Computed values

With DFT (r2SCAN), we obtain for ruthenarsenite (ruthenium monoarsenide) an energy of formation of -0.31 eV per atom.
With r²SCAN+rVV10, we obtain for CsAgCl2 (space group P4/nmm) an energy of formation of -1.51 eV per atom.
With r²SCAN+rVV10, we obtain for tetragonal Mg1 Mo1 Si2 (space group P4/mmm) an energy of formation of -0.26 eV per atom.
With DFT (r2SCAN), we obtain for YTh2S (space group R3m) an energy of formation of -0.95 eV per atom.
Calculations on trigonal O6 Sb1 Sn1 Y1 (space group P321) with DFT (r2SCAN) yield an energy of formation of -2.26 eV per atom.
Calculations on monoclinic Li2 Ni1 P2 (space group P2_1/c) with DFT (r2SCAN) yield an energy of formation of -0.70 eV per atom.
Calculations on tetragonal Al1 Lu1 Y2 (space group P4/mmm) with DFT-PBEsol yield an energy of formation of -0.20 eV per atom.
Calculations on Cs2Sn2O3 (space group Pnma) with r²SCAN+rVV10 yield an energy of formation of -1.63 eV per atom.
Calculations on orthorhombic Be1 Cl1 N3 (space group Pmma) with r²SCAN+rVV10 yield an energy of formation of -0.45 eV per atom.
Calculations on CaPtAs (space group P63/mmc) with DFT (r2SCAN) yield an energy of formation of -1.13 eV per atom.
With DFT-PBEsol, we obtain for tetragonal Hg1 P1 Pd5 (space group P4/mmm) an energy of formation of -0.43 eV per atom.
With DFT (r2SCAN), we obtain for MgWB4 (space group Immm) an energy of formation of -0.29 eV per atom.
Calculations on tetragonal H1 Rb1 Te1 (space group P4mm) with DFT (r2SCAN) yield an energy of formation of -0.61 eV per atom.
With PBE0, we obtain for LuAlB2O6 (space group C2/c) an energy of formation of -3.01 eV per atom.
With DFT (r2SCAN), we obtain for Sr3Cu2S2F4 (space group R-3m) an energy of formation of -2.79 eV per atom.
With DFT-PBEsol, we obtain for L12 UIr3 an energy of formation of -0.58 eV per atom.
With DFT (r2SCAN), we obtain for PbLaAlS4 (space group P21) an energy of formation of -1.53 eV per atom.
Calculations on rhombohedral Li1 Lu1 O6 Ti2 (space group R3) with hybrid DFT (HSE06) yield an energy of formation of -3.21 eV per atom.
With DFT (r2SCAN), we obtain for orthorhombic Ba1 Tl2 (space group Imma) an energy of formation of -0.50 eV per atom.
Calculations on fluorite-type manganous fluoride with r²SCAN+U yield an energy of formation of -2.93 eV per atom. In experiments on MnF2 (P42/mnm), the formation enthalpy is -189 kcal/mol, or -2.73 eV/atom (single crystal, 298 K).
Calculations on LaNiNH (space group Pmmm) with DFT (r2SCAN) yield an energy of formation of -0.76 eV per atom.
With DFT (r2SCAN), we obtain for cubic Cd1 Li2 Pd1 (space group Fm-3m) an energy of formation of -0.35 eV per atom.
Calculations on cubic O4 Pb1 Y2 (space group Fd-3m) with DFT (r2SCAN) yield an energy of formation of -3.03 eV per atom.
With DFT (r2SCAN), we obtain for rhombohedral rubidium hexafluoridobromate(V) (RbBrF6) (space group R-3m) an energy of formation of -1.57 eV per atom.
Calculations on monoclinic Cl1 S4 Sb3 (space group P2_1/m) with r²SCAN+rVV10 yield an energy of formation of -0.45 eV per atom.
Calculations on tetragonal F1 I1 Sb1 Se1 Sr1 (space group P4/nmm) with r²SCAN+rVV10 yield an energy of formation of -1.86 eV per atom.
Calculations on Li2PdAs (space group Fm-3m) with DFT (r2SCAN) yield an energy of formation of -0.53 eV per atom.
Calculations on tetragonal As1 Cs1 Ir1 (space group P4/nmm) with r²SCAN+rVV10 yield an energy of formation of -0.46 eV per atom.
Calculations on rhombohedral O2 Sr1 Tl2 (space group R-3m) with r²SCAN+rVV10 yield an energy of formation of -1.66 eV per atom.
Calculations on MoMnP (space group Pnma) with DFT (r2SCAN) yield an energy of formation of -0.50 eV per atom.
With r²SCAN+rVV10, we obtain for PdSeIBr (space group P-1) an energy of formation of -0.27 eV per atom.
Calculations on monoclinic C1 Ge1 N2 (space group P2/c) with DFT (r2SCAN) yield an energy of formation of 0.24 eV per atom.